| formula | symmetry | theory | result |
|---|---|---|---|
| Ca3 N4 | C2/m | r2SCAN | absorptive part of the interband relative permittivity at 0.5 eV 30; absorptive part of the interband relative permittivity at 0.75 eV 24; absorptive part of the interband relative permittivity at 1 eV 20; absorptive part of the interband relative permittivity at 1.25 eV 15; absorptive part of the interband relative permittivity at 1.5 eV 9.4; absorptive part of the interband relative permittivity at 2 eV 2.0 |
| Al3 Nb2 Rh1 | P6₃/mmc | r2SCAN | absorptive part of the interband relative permittivity at 3 eV 15; absorptive part of the interband relative permittivity at 5 eV 8.0 |
| Al1 Fe1 Ga1 Ni1 | Pmmm | r2SCAN | absorptive part of the interband relative permittivity at 3 eV 11; absorptive part of the interband relative permittivity at 5 eV 8.1 |
| Nb2Ge | Pnma | r2SCAN | absorptive part of the interband relative permittivity at 0.5 eV 72; absorptive part of the interband relative permittivity at 0.75 eV 48; absorptive part of the interband relative permittivity at 1 eV 38; absorptive part of the interband relative permittivity at 1.25 eV 33; absorptive part of the interband relative permittivity at 1.5 eV 29; absorptive part of the interband relative permittivity at 2 eV 25 |
| Bi2 Sr1 Zn1 | I4/mmm | r2SCAN+rVV10 | absorptive part of the interband relative permittivity at 3 eV 19; absorptive part of the interband relative permittivity at 5 eV 9.2 |
| Fe1 Ni1 Y1 | Imma | r2SCAN | absorptive part of the interband relative permittivity at 0.5 eV 43; absorptive part of the interband relative permittivity at 0.75 eV 42; absorptive part of the interband relative permittivity at 1 eV 46; absorptive part of the interband relative permittivity at 1.25 eV 35; absorptive part of the interband relative permittivity at 1.5 eV 29; absorptive part of the interband relative permittivity at 2 eV 21 |
| Ge1 La2 Pd2 | Immm | r2SCAN | absorptive part of the interband relative permittivity at 3 eV 10; absorptive part of the interband relative permittivity at 5 eV 9.7 |
| Ca1 Ge3 Ta1 | P6₃/mmc | r2SCAN | absorptive part of the interband relative permittivity at 0.5 eV 20; absorptive part of the interband relative permittivity at 0.75 eV 29; absorptive part of the interband relative permittivity at 1 eV 30; absorptive part of the interband relative permittivity at 1.25 eV 20; absorptive part of the interband relative permittivity at 1.5 eV 23; absorptive part of the interband relative permittivity at 2 eV 21 |